DFT results

With r2SCAN+rVV10, we obtain for the band of the antisymmetric deformation of CH3 bonded to three Ru (2 modes per cell) at the reacting site after the step GaMe3 → GaMe2* + Me* on adsorbate-free Ru(0001) (1.0 nm² cell) (remark: not checked against measurements; the product may have lower forms) an integrated IR absorption intensity per cell, polarised along the surface normal of 0.0 km/mol.
Calculations on the band of the umbrella of CH3 bonded to N (mixed with the antisymmetric deformation of CH3 bonded to Si; 2 modes per cell) at the reacting site after the step SiMe3(NMe2) → SiMe3* + NMe2* on MgO(100), clean surface (1.4 nm² cell) with rev-vdW-DF2 (remark: not checked against measurements; the product may have lower forms) yield an integrated IR absorption intensity per cell, polarised along the surface normal of 2.9 km/mol.
Calculations on the band of the Si-O stretch of OH bonded to Si and Zr (one mode per cell) at the reacting site before the step Zr-O-H* + HfCl4 → Zr-O-HfCl3* + HCl (earlier: ZrCl4 binds at O-H and loses Cl as HCl, then H2O replaces the grafted group's Cl with OH, releasing HCl (three times)) on hydroxylated (101) face of α-cristobalite SiO2 with 4.9 OH nm⁻² present as single silanols (1.6 nm² cell) with GGA-PBEsol (remark: not checked against measurements) yield an integrated IR absorption intensity per cell, polarised along the surface normal of 16 km/mol.
With GGA-PBEsol, we obtain for the band of the antisymmetric Si-C stretch of CH3 bonded to Si (mixed with the rock of CH3 bonded to Si; 2 modes per cell) at the reacting site after the step Ge-H* + SiMe3(NMe2) → Ge-SiMe3* + HNMe2 on 2×1-reconstructed (100) face of germanium with one hydrogen atom chemisorbed on every dimer atom (1.3 nm² cell) (remark: not checked against measurements; the product may have lower forms) an integrated IR absorption intensity per cell, polarised along the surface normal of 0.1 km/mol.
Calculations on the band of the symmetric C-H stretch of CH2 bonded to C and N (2 modes per cell) at the reacting site before the step O-SiH2(NEt2)* + H2O → O-SiH2(OH)* + HNEt2 (earlier: SiH2(NEt2)2 binds at O-H and loses NEt2 as HNEt2) on OH-terminated amorphous InGaZnO4 (6.9 OH nm⁻²) (1.2 nm² cell) with GGA-PBEsol (remark: not checked against measurements; one small patch, and a learned potential made the glass) yield an integrated IR absorption intensity per cell, polarised along the surface normal of 41 km/mol.
With GGA-PBEsol, we obtain for the band of the antisymmetric N-H stretch of weakly hydrogen-bonded NH2 bonded to two Hf (2 modes per cell) at the reacting site after the step N-H* + HfCl4 → N-HfCl3* + HCl on aminated monoclinic HfO2(001) with 3.8 bridging NH2 and 3.8 bridging OH per nm² (1.1 nm² cell) (remark: not checked against measurements; the product may have lower forms; rough, from few k-points) an in-plane IR intensity per cell (x + y) of 93 km/mol.
With GGA-PBEsol, we obtain for the band of the antisymmetric Si-N stretch of N bonded to Hf and two Si (one mode per cell) at the reacting site before the step N-HfCl(NH2)2* + NH3 → N-Hf(NH2)3* + HCl (earlier: HfCl4 binds at N-H and loses Cl as HCl, then NH3 replaces the grafted group's Cl with NH2, releasing HCl (twice)) on β-Si3N4(0001) covered with NH2 (6.0 nm⁻²) and NH (6.0 nm⁻²) (1.5 nm² cell) (remark: not checked against measurements) an integrated IR absorption intensity per cell, polarised along the surface normal of 51 km/mol.
With r2SCAN+rVV10, we obtain for the band of the bend of CH bonded to two C (the 3rd highest in wavenumber of 9 such; 2 modes per cell) at the reacting site after the step O-H* + SiPh(OMe)3 → O-SiPh(OMe)2* + MeOH on hydroxyl-covered (0001) face of alpha-Al2O3 with 15.3 bridged OH groups/nm² (1.4 nm² cell) (remark: not checked against measurements; the product may have lower forms) an integrated IR absorption intensity per cell, polarised along the surface normal of 1.6 km/mol.
Calculations on the band of the Hf-Cl stretch of Cl bonded to Hf (mixed with the motion of the slab's own bonds; the lower in wavenumber of 2 such; 2 modes per cell) at the reacting site after the step HfCl4 → HfCl3* + Cl* on clean Si(100)-p(2×2) with buckled dimers (1.2 nm² cell) with GGA-PBEsol (remark: not checked against measurements; the product may have lower forms; less sure, as it couples to atoms that were held; rough, from few k-points) yield an in-plane IR intensity per cell (x + y) of 160 km/mol.
Calculations on the band of the symmetric Si-H stretch of SiH2 bonded to two Si (one mode per cell) at the reacting site after the step Si2H6(g) → Si2H5* + H* (at the two atoms of one dimer (bare Si and bare Si)) on clean Si0.5Ge0.5(001)-2×1 (2.5 nm² cell) with r2SCAN+rVV10 (remark: not checked against measurements; the product may have lower forms) yield an integrated IR absorption intensity per cell, polarised along the surface normal of 19 km/mol.
Calculations on the band of the rock of CH3 bonded to N (the 2nd highest in wavenumber of 3 such; one mode per cell) at the reacting site before the step SiMe3* → SiMe2* + Me* (earlier: SiMe3(NMe2) dissociates at its bond to NMe2) on bare Ir(111) (1.0 nm² cell) with r2SCAN+rVV10 (remark: not checked against measurements) yield an integrated IR absorption intensity per cell, polarised along the surface normal of 0.0 km/mol.
With r2SCAN+rVV10, we obtain for the band of the Mo-O stretch of O bonded to C and three Mo (the higher in wavenumber of 2 such; one mode per cell) at the reacting site before the step OMe* + H* → MeOH (earlier: MeOH dissociates at a bond to H) on bare Mo(110) (1.1 nm² cell) (remark: not checked against measurements) an integrated IR absorption intensity per cell, polarised along the surface normal of 0.0 km/mol.